DFT results

When cubic intermetallic Be₄IrIn (space group F-43m) is calculated with SevenNet-0+D3(BJ) (machine-learned potential), the heat of formation is -0.25 eV per atom.
We ran r²SCAN on ZrO (space group P-62m) (on the lattice of TiO) and found that its theoretical E_gap is 0.00 eV.
We ran r²SCAN+D3(BJ) on zinc-blende MgSe (space group F-43m) (+3% biaxial strain in the (001) plane, other dimensions held) and found that its lowest optical phonon frequency at Γ (imaginary shown as negative) is 251.6 cm-1, its mean electronic dielectric constant ε∞ is 4.239, its n_avg (long-wavelength limit, mean over directions) is 2.059 and its ne − no is -0.006. In experiments on unstrained MgSe (rock salt, Fm-3m), the refractive index is 2.44 (at 589 nm). In experiments on unstrained MgSe (rock-salt, Fm-3m), the electronic permittivity is 5.95.
When Cu3PS4 (space group Pmn21) (+1.6% biaxial strain in the (001) plane) is calculated with r²SCAN+D4, the theoretical smallest valence-to-conduction band gap at the same k-point is 1.313 eV.